First-principles data

a-InGaZnO4 model prepared by cooling at 3 K/ps, In atom (neighbours O at 2.09, 2.11, 2.13, 2.18 and 2.23 Å; nearest metal Zn at 2.97 Å; 2.16 Å from the defect) at an O vacancy holding one H (charge 0; as H on metal; the missing O was bonded to 3 In; nearest metals In at 2.1 Å, In at 2.1 Å, In at 2.2 Å, Zn at 2.9 Å and Ga at 3.5 Å) by r2SCAN (remark: not checked against measurements; a learned potential made the glass; it may ionize in a larger cell; this method's Ga and In couplings were 30 to 70% too small in two measured radicals; the isotropic part lacks core polarization; this form is never the stable one in HSE06) => isotropic hyperfine interaction with the indium-115 nucleus 947 MHz, ¹¹⁵In HFCC (smallest-magnitude principal component) 913 MHz, principal value of A(¹¹⁵In) with the second-largest magnitude 916 MHz, largest-magnitude principal value of the ¹¹⁵In hyperfine tensor 1013 MHz